Calculations on thermal Rh ALD on Rh(211) using Rh(EtCp)(chd) and O3 (doses: 10 Pa for 2 s then 100 Pa for 10 s, with 5 s purges, chd: 1,3-cyclohexadiene) with a mean-field microkinetic model on RPBE//rev-vdW-DF2 (worse than guessing on published processes) (remark: this model missed its lab check; every site acts as a step edge in the model; the precursor already loosens a ligand as it lands; the model has no sink for the precursor's carbon, so any that stays limits growth; crowding rests on a rough rule; saturation is unsure, as dense layers rebuild the surface; etching; that may be false, as this functional puts deposition too far uphill; the outcome rests on a by-product's vapour pressure, which is very unsure; etching may be this functional's error) yield a net growth per cycle (GPC) of Rh at 400 °C of -0.88 atoms/nm².